Computed values

Q: What does HISS give for interstitial carbon near the 4H-SiC(11-20)/SiO2 interface (1.3 Å into the amorphous SiO2 from interface 2, bonded to 1 C + 1 H + 1 O + 1 Si at charge +2, bonded to 1 O + 2 Si at charge -2) (remark: one site in one model; a metastable level in HSE06; the defect moves or rebonds away from this site; the same calculation in HSE06 missed its lab check)?
A: The +2/+1 trap level above the valence band edge of 4H-SiC is 1.58 eV and the +1/0 trap level above the valence band edge of 4H-SiC is 0.55 eV.